compound & space group & case & method & remark & ⁶⁹Ga isotropic hyperfine coupling [MHz] & ⁶⁹Ga anisotropic hyperfine parameter b (A∥ = a + 2b) [MHz] \\
\hline
InGaZnO4 & P2/m & N on O's site next to Zn on Ga's site, Ga and Zn ordered in rows, charge +1, spin 1/2, on the O site with 2 Ga and 2 Zn at a mean 1.99 Å, about Cs symmetry, nucleus: Ga with 3 O at 1.84 Å and 1 N at 1.88 Å, 1.88 Å from the atom with the most spin & HSE06 & this charge is never the stable one; the isotropic part lacks core polarization & -74.9 & 2.17 \\
β-Ga2O3 & C2/m & C on O's site next to a vacancy of O, charge +1, spin 1/2, on the O site with 3 Ga at a mean 1.91 Å and the O site with 4 Ga at a mean 2.01 Å, about Cs symmetry, nucleus: Ga with 4 O at 1.82 to 1.86 Å, 4.47 Å from the atom with the most spin, mean of 2 alike & DD-PBE0 on HSE06 geometries & this charge is never the stable one; the isotropic part lacks core polarization & 20.9 & 1.57 \\
wurtzite GaN & P63mc & Mg on Ga's site next to a vacancy of N, charge +1, spin 1/2, about Cs symmetry, nucleus: Ga with 4 N at 1.93 to 1.98 Å, 3.06 Å from the atom with the most spin, mean of 2 alike, the lower in isotropic coupling's size of 2 such & PBEsol on HSE06 geometries & this charge is never the stable one; rough, as it's sensitive to the k-mesh; the isotropic part lacks core polarization & 28.9 & 1.94 \\
ZB GaAs & - & interstitial H paired with an As-site vacancy, charge -1, spin 1/2, about C1 symmetry, nucleus: Ga with 3 As at 2.48 to 2.50 Å and 1 H at 2.56 Å, with the most spin & DD-PBE0 on HSE06 geometries & this charge is never the stable one; the isotropic part lacks core polarization & 2029 & 61.5 \\